Simulation summary

amorphous indium gallium zinc oxide with an atomic ratio of In:Ga:Zn = 5:1:6, O atom (bonded to 2 In and 1 Ga; to 3 In without the defect; 2.90 Å from the defect) at an O vacancy (charge +2; the missing O was bonded to 2 In and 2 Zn; nearest metals Zn at 2.2 Å, In at 2.2 Å, Zn at 2.6 Å, In at 2.6 Å and Ga at 3.3 Å) by HSE06 on r2SCAN geometries (remark: such values missed their lab check; a learned potential made the glass) → electric quadrupole coupling constant C_Q of the O-17 nucleus 5.89 MHz